First-principles data

r²SCAN gives kotulskite (palladium monotelluride) (P63/mmc, #194) (remark: with most of the surface rearranged) an elongation of the equilibrium crystal shape of 1.17, an equilibrium crystal shape (ECS) flatness of 1, an average surface energy of the equilibrium crystal shape of 0.43 J m-2, a formation energy of a 5-nanometer particle of -0.276 eV/atom and an ECS sphericity of 0.92. r²SCAN predicts that Zr5BN4 (I4/m, #87) has an elongation of the equilibrium crystal shape of 1.02, an equilibrium crystal shape (ECS) flatness of 1, an average surface energy of the equilibrium crystal shape of 1.615 J m-2, a formation energy of a 5-nanometer particle of -1.539 eV/atom and an ECS sphericity of 0.82. r²SCAN predicts that BaPt5Si12 (C2/m, #12) has an elongation of the equilibrium crystal shape of 1.03, an equilibrium crystal shape (ECS) flatness of 1.13, a dominant facet family's share of the equilibrium crystal shape (ECS) area of 15 %, an average surface energy of the equilibrium crystal shape of 1.14 J m-2, a formation energy of a 5-nanometer particle of -0.356 eV/atom and an ECS sphericity of 0.95. r²SCAN+rVV10 gives Hf7SiO16 (P1, #1) an elongation of the equilibrium crystal shape of 1.08, an equilibrium crystal shape (ECS) flatness of 1.03, a dominant facet family's share of the equilibrium crystal shape (ECS) area of 20 % and an ECS sphericity of 0.915. r²SCAN gives ScZr2N3 (Immm, #71) an elongation of the equilibrium crystal shape of 1.02, an equilibrium crystal shape (ECS) flatness of 1, an average surface energy of the equilibrium crystal shape of 1.574 J m-2, a formation energy of a 5-nanometer particle of -1.880 eV/atom and an ECS sphericity of 0.81. r²SCAN+rVV10 gives Ba2Ga3Ge (Fmmm, #69) an elongation of the equilibrium crystal shape of 1.02, an equilibrium crystal shape (ECS) flatness of 1.013, an average surface energy of the equilibrium crystal shape of 0.83 J m-2, a formation energy of a 5-nanometer particle of -0.462 eV/atom and an ECS sphericity of 0.93. r²SCAN predicts that BiGaTeO6 (P312, #149) has an elongation of the equilibrium crystal shape of 1, an equilibrium crystal shape (ECS) flatness of 1.169, a dominant facet family's share of the equilibrium crystal shape (ECS) area of 42 %, an average surface energy of the equilibrium crystal shape of 0.91 J m-2, a formation energy of a 5-nanometer particle of -1.394 eV/atom and an ECS sphericity of 0.93. r²SCAN predicts that huanzalaite (magnesium wolframate) has an elongation of the equilibrium crystal shape of 1.072, an equilibrium crystal shape (ECS) flatness of 1.5, a dominant facet family's share of the equilibrium crystal shape (ECS) area of 24 %, an average surface energy of the equilibrium crystal shape of 0.87 J m-2, a formation energy of a 5-nanometer particle of -2.576 eV/atom and an ECS sphericity of 0.90.